Simulation summary

Sc2TiO5 (space group Cmcm) (temperature: 300, carriers: holes, doping: 19) was studied in r2SCAN, where its mobility of holes at 300 K by AMSET along the second-best axis equals 14 cm²/(V s), its share of polar phonons in the pure crystal's scattering of holes at 300 K equals 97 %, its rate at which polar phonons scatter holes in the pure crystal at 300 K equals 52.6 per ps, its mobility with 10¹⁹ holes per cm³ at 300 K by AMSET equals 20 cm²/(V s), its conductivity with 10¹⁹ holes per cm³ at 300 K by AMSET equals 33 S/cm and its peak power factor with holes at 300 K by AMSET along the best axis equals 24.9 μW/(cm K²).